Calculated properties

LAK on r2SCAN geometries run on amorphous indium gallium zinc oxide with an atomic ratio of In:Ga:Zn = 3:2:1, O atom (bonded to 1 In and 2 Ga; 2.77 Å from the defect) at an O vacancy (charge 0; the missing O was bonded to 3 In and 1 Ga; nearest metals Ga at 1.6 Å, In at 2.0 Å, In at 2.6 Å, In at 2.6 Å and In at 3.6 Å) (remark: such values missed their lab check; a learned potential made the glass) finished: ¹⁷O quadrupole coupling constant (C_Q) = 5.13 MHz
HSE06 on r2SCAN geometries run on amorphous GaZnO_x (Ga/Zn = 5/1), O atom (bonded to 4 Ga at 1.83 to 2.34 Å), quenched structure 8, no defects (remark: such values missed their lab check; a learned potential made the glass) finished: ¹⁷O quadrupole coupling constant (C_Q) = -3.82 MHz
r2SCAN meta-GGA run on amorphous GaZnO_x (Ga/Zn = 1/1), O atom (bonded to 2 Ga and 1 Zn; 3.78 Å from the defect) at interstitial H (charge +1; as a hydroxyl; nearest metals Ga at 2.4 Å, Zn at 2.5 Å, Ga at 2.6 Å, Zn at 3.1 Å and Zn at 3.1 Å) (remark: such values missed their lab check; a learned potential made the glass; includes a lasting rearrangement of the glass) finished: ¹⁷O quadrupole coupling constant (C_Q) = 4.09 MHz, electric field gradient asymmetry parameter = 0.40
HSE06 on r2SCAN geometries run on amorphous indium gallium zinc oxide with an atomic ratio of In:Ga:Zn = 10:1:1, O atom (bonded to 3 In; 3.09 Å from the defect) at interstitial H (charge -1; as a hydroxyl; nearest metals In at 2.6 Å, In at 2.6 Å, In at 2.7 Å, In at 2.8 Å and In at 3.1 Å) (remark: such values missed their lab check; a learned potential made the glass; it may ionize in a larger cell; metals trap two of the electrons, and in HSE06 such forms are almost never as stable as charge +1) finished: ¹⁷O quadrupole coupling constant (C_Q) = 5.10 MHz
LAK on r2SCAN geometries run on amorphous indium gallium zinc oxide with an atomic ratio of In:Ga:Zn = 1:4:1, O atom (bonded to 3 Ga and 1 Zn; 3.29 Å from the defect) at interstitial H (charge +1; as a hydroxyl; nearest metals Ga at 2.3 Å, Zn at 2.4 Å, Zn at 2.4 Å, Ga at 2.7 Å and Ga at 3.0 Å) (remark: such values missed their lab check; a learned potential made the glass) finished: ¹⁷O quadrupole coupling constant (C_Q) = -2.45 MHz
r2SCAN meta-GGA run on glassy InGaZnO₄, O atom (bonded to 2 Ga and 1 Zn; 2.32 Å from the defect) at an O vacancy with one H 3.5 Å away (charge -1; as H on metal; the missing O was bonded to 3 In and 1 Ga; the metals nearest to the vacant site are In at 1.6 Å, In at 1.8 Å, In at 2.2 Å, Zn at 3.5 Å and Ga at 3.6 Å) (remark: such values missed their lab check; a learned potential made the glass; metals trap two of the electrons, and in HSE06 such forms are almost never as stable as charge +1) finished: ¹⁷O quadrupole coupling constant (C_Q) = 5.63 MHz, electric field gradient asymmetry parameter = 0.27
HSE06 on r2SCAN geometries run on amorphous In-Ga-Zn oxide (In:Ga:Zn = 2:1:2), O atom (bonded to 1 In and 3 Zn; 3.47 Å from the defect) at an O vacancy (charge 0; the missing O was bonded to 1 In, 1 Ga and 1 Zn; nearest metals Ga at 1.7 Å, Zn at 1.8 Å, Zn at 2.6 Å, In at 2.9 Å and Ga at 3.7 Å) (remark: such values missed their lab check; a learned potential made the glass) finished: ¹⁷O quadrupole coupling constant (C_Q) = -2.32 MHz
r2SCAN meta-GGA run on amorphous In-Zn oxide (In:Zn = 2:1), O atom (bonded to 3 In; 2.56 Å from the defect) at an O vacancy with one H 3.1 Å away (charge -1; as H on metal; the missing O was bonded to 3 In; the metals nearest to the vacant site are In at 1.5 Å, In at 2.1 Å, In at 2.4 Å, Zn at 2.4 Å and In at 3.6 Å) (remark: such values missed their lab check; a learned potential made the glass; it may ionize in a larger cell; metals trap two of the electrons, and in HSE06 such forms are almost never as stable as charge +1; includes a lasting rearrangement of the glass) finished: ¹⁷O quadrupole coupling constant (C_Q) = 5.58 MHz, electric field gradient asymmetry parameter = 0.39